Simulation summary

[HSE06] tetragonal Pb2Zr6O in P4/mnc, neutral lead vacancy (V_{Pb}), 36-atom cell, from the pure elements (remark: doubtful: it includes the strain energy of another functional's geometry): defect formation energy = 3.74 eV
[r2SCAN+rVV10] rhombohedral TaBiBa2O6, magnesium at the bismuth position (Mg_{Bi}), 1 in 4 (remark: doubtful): net spin moment of the cell = 0.343 μB, largest spin moment on one atom = 0.018 μB
[r2SCAN] monoclinic NbTa6(100) surface in C2/m, 15.4 Å film: surface energy = 2.74 J/m2
[PBEsol] SnGe3O8 in C2, B substituting for Ge (site 2 of 2), 1 in 6: net spin moment of the cell = 1 μB, largest spin moment on one atom = 0.234 μB